NbMoSe2Te2 (P-6m2), biaxially strained by +1% in the (0001) plane by optB88-vdW → density of states within about 0.2 eV of the Fermi level 0.658 states/eV per atom, energy relative to the unstrained cell 2.364 meV/atom, mean in-plane stress, positive in tension 1.470 GPa
Nb4S3Se4Te (P3m1), same cell size and shape as Mo4S3Se4Te by GFN1-xTB (tight binding) (remark: doubtful: it relaxed to a cell whose proportions differ from the given one's by over 8%) → density of states within about 0.4 eV of the Fermi level 1.068 states/eV per atom
TiSnSe4, freestanding sheet by PBEsol → density of states within about 0.2 eV of the Fermi level 0.201 states/eV per atom
SnSi3O8 (C2) by PBE → lattice constant a 7.332 Å, lattice constant b 7.303 Å, lattice constant c 7.343 Å, density 2.796 g/cm³, mean distance to the nearest neighbour 1.657 Å, β of the conventional cell 90.44 °
MgCoAu (Amm2), at p = 10 GPa by SevenNet-0 (machine-learned potential) (remark: doubtful: it relaxed to a cell whose proportions differ from the given one's by over 8%) → volume 14.3 Å³/atom
rock-salt CdSe, uniaxially strained by +3.6% along [111] by PBEsol → mean Fermi velocity 4.441 10⁵ m/s, energy relative to the unstrained cell 5.685 meV/atom, uniaxial stress, positive in tension 2.327 GPa
RbSr3AsSe2 (P4/mmm) by AM05 → volume 36.4 Å³/atom
Li7Mg (P-6m2) by PBEsol (remark: doubtful: the k-mesh, or the interpolation on it, may be too coarse) → volume 20.1 Å³/atom